Bi4CoFe3O12 [P1] by r²SCAN+U → atomic volume 13.5 Å³/atom
Ag2InF5 [Cmcm, no. 63] by r²SCAN → atomic volume 17.3 Å³/atom
Na3Mg2SbO6 [C2/m] by r²SCAN → atomic volume 11.0 Å³/atom
Cs3PbCd2Cl9 [P-3m1, no. 164] by r²SCAN+rVV10 → atomic volume 30.6 Å³/atom
Ta2Nb10InSn3 [Pmmm, no. 47] by r²SCAN → atomic volume 18.7 Å³/atom
Ba3ScHf2O9 [P-3m1, no. 164] by r²SCAN → atomic volume 14.6 Å³/atom
La3Pd7Au2 [R-3m, no. 166] by r²SCAN → atomic volume 19.7 Å³/atom
Ca4PdAu3 [I4/mmm] by r²SCAN → atomic volume 23.0 Å³/atom
RbURuO6 [Imma, no. 74] by r²SCAN → atomic volume 16.5 Å³/atom
Li15(NH)7(NH2) [Pc, no. 7] by r²SCAN → atomic volume 7.9 Å³/atom
HfZr2Zn2 [P4/mbm] by r²SCAN → atomic volume 19.5 Å³/atom
ZrCu2Al5 [I4/mmm] by r²SCAN → atomic volume 15.0 Å³/atom
La3AsO7 [Cmcm, no. 63] by r²SCAN → atomic volume 14.5 Å³/atom
PdAu3Sn6 [P3m1, no. 156] by r²SCAN → atomic volume 23.6 Å³/atom
Sc3Al4 [Immm, no. 71] by r²SCAN → atomic volume 19.3 Å³/atom
Y2H2BrCl3 [P3m1] by r²SCAN+rVV10 → atomic volume 20.1 Å³/atom